With r²SCAN+U+rVV10, we obtain for Ba₈O₂₂V₇ [C2/m] a K_0 of 101 GPa.
With DFT-r2SCAN, we obtain for MgO₄Pu [Cmmm] a K_0 of 136 GPa.
With DFT-r2SCAN, we obtain for Ag2W2O7 [P-1] a K_0 of 66 GPa.
Calculations on Sn₄Zr₅ [P6₃/mcm] with DFT-r2SCAN yield a K_0 of 111 GPa.